RPBE//r2SCAN+rVV10 predicts that the reaction SiH2Cl2(g) → SiH2Cl* + Cl* (dissociative adsorption) at the two atoms of one dimer (bare Si and bare Si) on otherwise Cl-saturated Si(001)(2×1) (slab model with a 2.36 nm² lateral cell) (remark: not checked against measurements) has an adsorption energy before reaction (negative if bound) of 0.06 eV and a reaction energy (from the separated reactants to the product) of -1.26 eV.